First-principles data

Q: What does r2SCAN give for tetragonal PdCoP (P4/nmm)?
A: The calculated bandgap is 0.00 eV.

Q: What does derived from the RPA on the spins' coupling (on r²SCAN+U's orbitals) give for triclinic Ti₃Fe₉O₁₆ (P-1)?
A: The energy gain of the best antiparallel spin arrangement over parallel alignment in the random phase approximation is 75 meV per magnetic atom.

Q: What does r2SCAN give for Ruddlesden-Popper Sr2TiO4 (I4/mmm)?
A: The bulk elastic modulus is 139 GPa.

Task: estimate the r2SCAN result for monoclinic CoFeGe₂ (P2₁).
Answer: volume 12.5 Å^3/atom

Task: estimate the r2SCAN result for Pr2Ni3Ge5 (Ibam) (remark: 4f moments left out).
Answer: magnetic moment 0.00 Bohr magnetons per atom

Q: What does PBEsol+DMFT at 600 K, paramagnetic give for orthorhombic VMnO₄ (Cmcm) (double counting: following, bands: pbesol, kelvin: 600)?
A: The DMFT band gap in the paramagnetic phase is 1.0 eV, the maximum single-axis long-lived local moment of the paramagnetic phase from DMFT is 3.85 μB and the largest equal-time local moment along one axis in DMFT is 3.94 μB.

Task: estimate the r2SCAN result for Fe3Ga3Ge2 (P-1).
Answer: calculated bandgap 0.00 eV

Q: What does r²SCAN+rVV10 give for orthorhombic ZnCd₂Se₂S (Cmc2₁)?
A: The magnetic moment is 0.00 Bohr magnetons per atom.

Q: What does r2SCAN give for orthorhombic MnY₂S₄ (Cmc2₁)?
A: The largest site-resolved magnetic moment is 4.34 μB, the μ_0M_s is 0.00 T and the energy of the lowest non-ferromagnetic order relative to the ferromagnetic state is -11 meV per magnetic atom.

Q: What does ab initio molecular dynamics (r²SCAN, at a learned potential's melting point) give for hexagonal Zn₂Pt₃Tb (P6₃/mmc)?
A: The volume of the solid at the calculated melting point from ab initio molecular dynamics is 17.71 Å^3/atom.

Q: What does r2SCAN give for monoclinic BeTa₂Si (P2₁/m)?
A: The ρ is 11.90 g/cm3, the decomposition energy (negative if stable) is -62 meV atom⁻¹, the cohesive energy (E_coh) is 6.70 eV per atom and the D(E_F) is 0.20 per eV per atom.

Q: What does r2SCAN give for tetragonal ZnNi₁₅Fe₄ (P4/mmm)?
A: The volume is 10.9 Å^3/atom.

Q: What does r2SCAN give for cubic Fe₂₁Mn₂B₆ (Fm-3m)?
A: The ρ is 7.35 g/cm3, the decomposition energy (negative if stable) is 52 meV atom⁻¹, the cohesive energy (E_coh) is 5.00 eV per atom and the D(E_F) is 0.69 per eV per atom.

Q: What does HSE06 give for orthorhombic CrO₂ (Pnma)?
A: The calculated min. direct gap is 0.80 eV.

Q: What does PBEsol+DMFT at 600 K with a fixed double counting give for rhombohedral Ti₂HfN₂ (R-3m)?
A: The percentage of magnetic-ion-derived states at the poorer edge of the DMFT gap E_g, reported as 0 if E_g is zero or set by a wide band is 0.00 %.

Task: estimate the r2SCAN result for the (010) surface of Cs2Zn3SiP4 (C222).
Answer: specific surface energy 0.28 J/m2

Q: What does r2SCAN give for the D019 GaMn₃ (30-31) surface?
A: The vacuum work function is 4.28 eV.

Q: What does r2SCAN give for Li6Zr2O7 (C2/c)?
A: The G-modulus is 71 GPa and the Young's modulus (Y) is 178 GPa.

Task: estimate the r²SCAN+U result for monoclinic NiMgGe₂O₆ (C2/c).
Answer: largest site-resolved magnetic moment 1.71 μB, μ_0M_s 0.00 T and energy of the lowest non-ferromagnetic order relative to the ferromagnetic state -2 meV per magnetic atom

Q: What does r2SCAN give for GaMn₂C MAX phase (P6₃/mmc)?
A: The formation energy from the elements is -0.17 eV per atom.

Task: estimate the HSE06 result for CuGe2P3 (Cc).
Answer: calculated bandgap 0.64 eV
In experiments on CuGe2P3 (phase not stated), the band gap is 0.9 eV (298 K).

Task: estimate the r2SCAN result for rocksalt LiBr (Fm-3m).
Answer: calculated bandgap 5.87 eV
Experiment gives it a band gap of 7.6 eV (rock salt, mostly low-temperature values).

Task: estimate the r²SCAN+rVV10 result for the orthorhombic AlSbSe₃ (010) surface (Cmc2₁).
Answer: specific surface energy 0.13 J/m2

Q: What does r2SCAN give for monoclinic Al₇YN₈ (Cm)?
A: The formation energy from the elements is -1.52 eV per atom.

Task: estimate the r2SCAN result for rhombohedral Fe₇Mn₆ (R-3m).
Answer: magnetic moment 0.00 Bohr magnetons per atom

Task: estimate the r2SCAN result for Cr3Si-type V₃As.
Answer: formation energy from the elements -0.53 eV per atom

Task: estimate the HSE06 result for monoclinic ordered CuBTe₁.₅S₀.₅ (C2).
Answer: calculated min. direct gap 1.63 eV, ρ 5.97 g/cm3 and decomposition energy (negative if stable) 179 meV atom⁻¹

Q: What does r²SCAN+U+rVV10 give for tetragonal FeBa₂O₃Br (P4/nmm)?
A: The largest site-resolved magnetic moment is 3.75 μB, the μ_0M_s is 0.00 T and the energy of the lowest non-ferromagnetic order relative to the ferromagnetic state is -148 meV per magnetic atom.

Task: estimate the HSE06 result for tetragonal ordered Ba₀.₅Ca₀.₅Te₂ (I422).
Answer: calculated min. direct gap 1.90 eV

Q: What does derived from diffusion Monte Carlo on cohesion (with LDA's fixed nodes) and from the RPA on formation and cohesion (on r²SCAN's orbitals) give for white P (P-1)?
A: The cohesive-energy deficit in the random-phase approximation (RPA) is 0.03 eV per atom.

Q: What does derived from r²SCAN and from the RPA on formation and cohesion (on r²SCAN's orbitals) give for trigonal Al₆Co₅ (P-3m1)?
A: The RPA correction to the DFT formation energy is 0.005 eV per atom.

Task: estimate the r²SCAN+rVV10 result for the hexagonal Tl₃OCl (21-30) surface (P6₃/mmc).
Answer: specific surface energy 0.27 J/m2